Formula & Space group & Case & Theory & Remark & Result \\
\hline
zincblende GaN with 33.3% Yb cation substitution & - & stress-free, one quasi-random Ga32Yb16N48 cell & r2SCAN+rVV10 & not checked against measurements & energy relative to the wurtzite phase 68.0 meV per formula unit \\
3C-SiC & F-43m & Ca-on-C substitution & r2SCAN with HSE06 band edges & - & highest stable charge 4 e; lowest stable charge 0.00 e \\
gas-phase reaction ZnMe2 + NH3 → ZnMe(NH2) + CH4 & - & - & r2SCAN-D4//PBE0-D3(BJ) & not checked against measurements & reaction enthalpy at 298 K -39.0 kJ/mol \\
organosilicate glass (SiCOH) with CH3/Si = 2/3 (Si$_{27}$C$_{18}$O$_{45}$H$_{54}$ model) & - & reaction Si-O + HBr → Si-Br + H-O of one molecule with one Si-O bond, at one 1.62 Å bond picked as typical, with the attacked Si bonded to 4 O, and the leaving O to 2 Si at an angle of 139° to the bond & transition-state theory on r2SCAN+rVV10 & not checked against measurements; the glass is a bond-switching model; rough, as the saddle's unstable mode wasn't resolved; no tunnelling or back reaction & log10 of the prefactor in s⁻¹ (including the zero-point term, 25 °C) 10.9; log10 of the rate constant in s⁻¹ (once the molecule is beside the bond, 400 °C) -0.3; log10 of the rate per bond in s⁻¹ (in equilibrium with the gas at 1 bar, 400 °C) -4.9; log10 of the prefactor in s⁻¹ (including the zero-point term, 400 °C) 11.4; log10 of the rate constant in s⁻¹ (once the molecule is beside the bond, 900 °C) 4.8; log10 of the rate per bond in s⁻¹ (in equilibrium with the gas at 1 bar, 900 °C) -0.6 \\
MoO$_{2}$Cl$_{2}$ on the unpassivated (111) face of bixbyite-phase Y$_{2}$O$_{3}$ & - & coverage 0.52 per nm², reacted: split into MoO2Cl (on O and Y) and Cl (on Y), 1 Mo-Cl bond opened & r2SCAN+rVV10 & not checked against measurements; other products may be lower & reactive adsorption energy from the gas (negative if exothermic) -4.35 eV \\
amorphous Al2O3 with 7.2 OH per nm² & - & reaction O-H* + MoCl5 → O-MoCl4* + HCl at a full inhibitor layer of butyltrihydroxysilane (bound by Si(nBu)(OH)3 + OH* → SiC4H11O3* + H2O; 3.6 per nm²), less one molecule per cell,, 1.11 nm² cell, gas at 10 Pa & transition-state theory on r2SCAN+rVV10 & not checked against measurements; an unconfirmed saddle; one patch of a glass that a learned potential made; the reference layer relaxed to a lower form; the slab has a lower form; with estimated vibrations & Arrhenius activation energy of the reaction from the adsorbed state (400 °C) 0.29 eV; log10 of the prefactor of the reaction from the adsorbed state in s⁻¹ (400 °C) 13.2; log10 of the rate constant of the reaction from the adsorbed state in s⁻¹ (400 °C) 11.0; log10 of the reaction probability per collision (400 °C) 0.0 \\
amorphous InGaZnO4 of low density (5.24 g/cm³) & - & O atom (bonded to 2 In and 2 Zn; 2.82 Å from the defect) at an O vacancy (charge 0; the missing O was bonded to 1 Ga and 3 Zn; nearest metals Ga at 1.6 Å, Zn at 1.7 Å, Zn at 2.5 Å, Zn at 2.6 Å and Zn at 3.7 Å) & LAK on r2SCAN geometries & such values missed their lab check; a learned potential made the glass & quadrupole coupling C_Q of ¹⁷O 3.18 MHz \\
the bcc Mo(110) / 12.5 S atoms per nm² / bcc Mo(110) junction & - & listed from the bottom up, close-packed rows parallel & r2SCAN + Landauer transport & this method missed its lab check on sharp joins of pure metals; an idealized interface & specific resistance 2.14 fΩ m²; mean electron reflection probability 71.2 %; Landauer conductance per area 0.3329 ×10¹⁵ S/m² \\
gas-phase diatomic BiH dissociating to Bi + H & - & - & PBE0-D3(BJ)//ωB97X-D3(BJ) & not checked against measurements & bond dissociation energy at 0 K 2.18 eV \\
aqueous conversion of [Mg(C4H4O6)(H2O)5] (octahedral, singlet, ligand bound by 1 carboxyl O, protonated at alcohol O ×2) to [Mg(C4H4O6)(H2O)3] (octahedral, singlet, ligand bound by 1 alcohol OH and 2 carboxyl O, protonated at alcohol O and coordinated alcohol O) & - & balanced by liquid water; ligand, in any protonation state: L-tartrate & LC-ωPBE-D3(BJ)/SMD//B3LYP-D4 with no outer waters & not checked against measurements & standard Gibbs energy change at 25 °C -16.9 kJ/mol \\
anatase-type TiO$_{2}$–GeO$_{2}$ superlattice with (001) stacking & - & 3 and 1 cation planes in turn, stress-free, space group P-4m2, the ideal anatase cell's axes a ≤ b & PBEsol & the same calculation in PBEsol on the r2SCAN+rVV10 structure missed its lab check & optical permittivity along a 6.08; optical permittivity along b 6.08; optical permittivity along c 5.80 \\
amorphous Ga-Zn oxide (Ga:Zn = 1:2) & - & H atom (of a hydroxyl; nearest O at 0.980 and 1.97 Å; its O has Zn at 1.97 Å (which has 4 O), Zn at 2.01 Å (5 O), Zn at 2.05 Å (4 O)) at interstitial H (charge +1; as a hydroxyl; nearest metals Zn at 2.3 Å, Zn at 2.4 Å, Ga at 2.5 Å, Zn at 2.5 Å and Zn at 2.6 Å) & LAK on r2SCAN geometries & such values missed their lab check, which had only other elements; a learned potential made the glass & quadrupole coupling C_Q of ²H 0.247 MHz; field-gradient asymmetry η 0.06 \\
(0001) surface of β-Si$_{3}$N$_{4}$ bearing 6.0 NH$_{2}$ and 6.0 NH per square nanometer & - & band of the antisymmetric N-H stretch of hydrogen-bonded NH2 bonded to Si (one mode per cell) at the reacting site after the step N-H* + HfCp(NMe2)3 → N-Hf(C5H5)(NMe2)2* + HNMe2, 1.5 nm² cell & PBEsol & the product may have lower forms & mean length of the stretching bonds 1.026 Å \\
pristine RuAl(110) & - & As atom (in AsH; bonded to H, and to 2 Ru and Al of the surface) of reacted AsH3 (split into AsH (on Al and Ru) and 2 × H (on Ru)), coverage 1.00 per nm² & RPBE ΔSCF on r2SCAN+rVV10 geometries & not checked against measurements; other products may be lower & core-level As 3d5/2 binding-energy shift (relative to As bonded to 3 H in gaseous AsH3, after adding the adsorbate-free surface's work function) -3.74 eV \\
the gas-phase reaction MoO2(OEt)2 → MoO2(OEt) + OEt & - & - & ωB97M-V//PBE0-D3(BJ) & not checked against measurements & bond dissociation enthalpy at 298 K 392.2 kJ/mol; Gibbs energy of reaction at 298 K and 1 bar 332 kJ/mol; Gibbs energy of reaction at 500 K and 1 bar 290 kJ/mol; Gibbs energy of reaction at 700 K and 1 bar 247 kJ/mol \\
a-HfO$_{2}$ slab with 6.7 surface OH per nm² & - & methanethiol adsorbed, 1.19 nm² cell, gas at 10 Pa & transition-state theory on ωB97M-V//r2SCAN+rVV10 & not checked against measurements; one patch of a glass that a learned potential made & log10 of the equilibrium fractional coverage by the intact molecule, ignoring reactions (250 °C) -4.4 \\